Computed values

crystal; space group; method; EFG Vzz (Co) [×10²¹ V/m²]; cobalt electric field gradient (EFG) asymmetry parameter; absolute value of the nuclear quadrupole coupling constant of cobalt [MHz]; highest Co NQR frequency [MHz]; EFG Vzz (Ge) [×10²¹ V/m²]; germanium electric field gradient (EFG) asymmetry parameter
La₂CoGe₃; No. 191; DFT-r2SCAN; -8.14; 0.54; 82.6; 17.2; 9.12; 0.18